monoclinic MgIrP (space group P2$_1$/c, monoclinic), point defect $\mathrm{Pt_{Ir}}$, x_Pt = 25%; GGA-PBEsol; density of states within about 0.4 eV of the Fermi level: 0.258 states/eV per atom
monoclinic Ga$_2$Ti$_2$O$_7$ (space group P2$_1$/c, monoclinic), (010)-oriented surface, film thickness 9.8 Å; HSEsol; ionization potential: 8.39 eV
orthorhombic Li$_2$SnO$_3$ (space group Cmc2$_1$, orthorhombic); rigid-ion Morse (force field) (remark: doubtful: it relaxed to a cell whose proportions differ from the given one's by over 8%); volume: 11.9 Å³ per atom
tetragonal TiGa$_2$ (space group I4$_1$/amd, tetragonal), (001)-oriented surface, film thickness 18.1 Å; OFR2; work function: 4.01 eV
K2PbO2 (space group P-1), N substituting for O (site 1 of 4), 1 in 16; r2SCAN+rVV10; net spin moment of the cell: 1 μB; largest spin moment on one atom: 0.784 μB
tetragonal MgY$_2$Ni (space group P4/mmm, tetragonal), point defect $\mathrm{Mg_{i}}^{×}$, calculated in a cell of 32 atoms; LDA; density of states within about 0.4 eV of the Fermi level: 0.750 states/eV per atom
orthorhombic TiSi$_2$C$_3$ (space group Imm2, orthorhombic); HSE03; calculated band gap: 1.65 eV
tetragonal YbNi$_2$P$_2$ (space group I4/mmm, tetragonal), (100)-oriented surface, film thickness 5.8 Å; GGA-PBEsol; calculated band gap: 0.00 eV
Mg2ZnN2 (space group I4/mmm), (100) surface, 4.7 Å film; GGA-PBEsol; surface energy: 1.82 J/m²
tetragonal Cu$_2$CdGeSe$_4$, point defect $\mathrm{Mg_{Cu}}$, 1 in every 8 substituted; r²SCAN; substitution energy: -1.24 eV
rhombohedral Sr$_{12}$AgPt$_3$ (space group R$\bar{3}$, rhombohedral); SG4; density of states within about 0.4 eV of the Fermi level: 0.726 states/eV per atom
h-BN (space group P63/mmc), sheet, 1 layer; rMGGAC; electron affinity: 0.68 eV [lab value: BN (cubic, F-43m): electron affinity = -0.3 eV]